Calculated properties

Task: estimate the RPBE//r²SCAN+rVV10 result for the etch step (*O)2Si(OH)2 + H2O(g) + H2O(g) → (*O)Si(OH)3 + *OH + H2O(g) (H2O breaking the Si-O back bond, with a second H2O as the proton's relay) on OH-terminated a-SiO2, 4.1 OH/nm² (Si site with initial Si–O bond lengths of 1.60, 1.63, 1.64 and 1.64 Å, cell area 1.45 nm²) (remark: not checked against measurements; one patch of a glass that a learned potential made; one site of one small amorphous model; the surface is metastable, as it has a lower form).
Answer: co-adsorption energy of both molecules before reaction (negative if bound) -0.66 eV